DFT results

trigonal Al2SrSi2 (P-3m1)
functional: r2SCAN meta-GGA
remark: metallic, and in good metals electrons carry most of the heat
bulk over shear modulus: 1.42
longitudinal sound speed: 6.52 km/s
transverse sound speed: 3.93 km/s
mean sound speed: 4.35 km/s
Debye temperature: 457 K
minimum lattice thermal conductivity: 1.0 W/(m K)

monoclinic V2NdK3O8 (P21/m)
functional: r2SCAN meta-GGA
electron density of states mass: 13 m_e
effective density of conduction states at 300 K: 1.1e+21 per cm³
distance to the next conduction band: 0.03 eV
hole mass: 12 m_e
hole density of states mass: 17 m_e
effective density of valence states at 300 K: 1.7e+21 per cm³

AgPbICl2 (P21/m)
functional: r²SCAN+rVV10
electron mass (along b): 0.42 m_e
electron mass (at 9° from [10−1]): 0.57 m_e
electron mass (along [101]): 1.4 m_e

tetragonal Zn3ReZr4 (P4/mmm)
functional: r2SCAN meta-GGA
electrons per atom (filled shells, Zr 4d): 3.4
band centre from the Fermi level (filled shells, Zr 4d): -1.86 eV
electrons per atom (filled shells, Re 5d): 6.1
band centre from the Fermi level (filled shells, Re 5d): -2.05 eV
electrons per atom (filled shells, Zn 3d): 9.9
band centre from the Fermi level (filled shells, Zn 3d): -7.19 eV

tetragonal Ga2AuCuS4 (I-4)
functional: r2SCAN meta-GGA
electron density of states mass: 0.14 m_e
effective density of conduction states at 300 K: 1.3e+18 per cm³
distance to the next conduction band: 1.81 eV
hole mass: 1.0 m_e
hole density of states mass: 1.2 m_e
effective density of valence states at 300 K: 3.3e+19 per cm³

orthorhombic BiSnPd2 (Pmmn)
functional: r2SCAN meta-GGA
electrons per atom (filled shells, Bi 6s): 1.8
band centre from the Fermi level (filled shells, Bi 6s): -11.02 eV
electrons per atom (filled shells, Bi 6p): 3.1
band centre from the Fermi level (filled shells, Bi 6p): -3.17 eV

tetragonal AuRh2Ti3 (P4/mmm)
functional: r2SCAN meta-GGA
field gradient Vzz (Rh): 2.39 ×10²¹ V/m²
field gradient's asymmetry (Rh): 0.00

tetragonal PdRu3Y4 (P4/mmm)
functional: r2SCAN meta-GGA
width of hyperbolic range: 0.00 eV
mean interband ε2 from 800 to 2500 nm: 26